Computed values

pyrite-type GeN<sub>2</sub>
functional: r2SCAN+rVV10
shear modulus: 254 GPa
Young's modulus: 585 GPa